{"formula": "MgNiGe₂O₆", "sg": "R3, rhombohedral", "case": "neutral vacant nickel site, Ni-rich regime", "xc": "r2SCAN+U", "ΔEf [eV]": 5.5}
{"formula": "Ba₃Sr₄O₇", "sg": "Immm, orthorhombic", "xc": "r2SCANh", "calculated electronic band gap [eV]": 3.6}
{"formula": "TlYTe4", "sg": "P4/nbm", "xc": "HSE06 hybrid DFT", "calculated electronic band gap [eV]": 0.5}
{"formula": "La₃AgN", "sg": "Pnma, orthorhombic", "xc": "r2SCAN meta-GGA", "shear modulus G [GPa]": 26, "E [GPa]": 68}
{"formula": "ordered AgGaTe₁.₅Se₀.₅", "sg": "C2, monoclinic", "case": "(210) surface plane", "xc": "r2SCAN+rVV10", "surface energy per unit area [J/m^2]": 0.5}
{"formula": "LaGaSn", "sg": "Cmcm, orthorhombic", "xc": "r2SCAN+rVV10", "ρ [g/cm^3]": 6.44, "signed distance to the hull of all other phases (positive above) [meV per atom]": 285, "cohesive energy Ec [eV atom⁻¹]": 4.12, "DOS at EF [per eV per atom]": 0.94}
{"formula": "CsCl-type ThBi", "case": "(221) surface plane", "xc": "r2SCAN meta-GGA", "E_vac − EF [eV]": 3.5}
{"formula": "Cu₂ZnIn₂S₅", "sg": "I4̄2d, tetragonal", "xc": "r2SCAN+rVV10", "V/N [Å3/atom]": 21}
{"formula": "Sc3SbS", "sg": "C2/c", "xc": "r2SCAN meta-GGA", "bulk elastic modulus [GPa]": 75}
{"formula": "K₂EuWO₄(PO₄)", "sg": "Ibca, orthorhombic", "xc": "r2SCAN meta-GGA", "ρ [g/cm^3]": 4.47, "signed distance to the hull of all other phases (positive above) [meV per atom]": -11, "cohesive energy Ec [eV atom⁻¹]": 5.59}
{"formula": "La₁₂Y₁₁ScO₂₄(O₂)₁₂", "sg": "Cm, monoclinic", "xc": "r2SCAN meta-GGA", "V/N [Å3/atom]": 14}
{"formula": "BiAl₇V₂₄O₇₂", "sg": "P1̄, triclinic", "xc": "r2SCAN meta-GGA", "calculated electronic band gap [eV]": 2.5}
{"formula": "Ru₅Ir₇", "sg": "Cm, monoclinic", "case": "(313̄) surface plane", "xc": "RPBE", "remark": "on the second side of (31−3), next to Ru", "ΔE‡(N₂* dissociation, RPBE) [eV]": 1.70, "activation barrier Ea for dissociating gaseous N₂ on the surface, calculated with the RPBE functional [eV]": 1.27, "final-state energy EFS for N₂ dissociation (adjacent fragments, RPBE) [eV]": 0.27, "RPBE energy of the N₂ dissociation transition state relative to the gas-phase molecule and clean surface [eV]": 1.273}
{"formula": "ordered CaSn₀.₀₆₂₅Ge₀.₉₃₇₅N₂", "sg": "I4̄, tetragonal", "case": "(101) surface plane", "xc": "r2SCAN meta-GGA", "surface energy per unit area [J/m^2]": 1.6}
{"formula": "GaSiO3", "sg": "P-31m", "case": "temperature: 1500, phases: crystal", "xc": "r2SCAN meta-GGA", "mean atomic volume of the crystalline phase from first-principles MD at 1500 K [Å3/atom]": 11.76}
{"formula": "Ag2CdSiO4", "sg": "Pc", "xc": "r2SCAN meta-GGA", "bulk elastic modulus [GPa]": 84}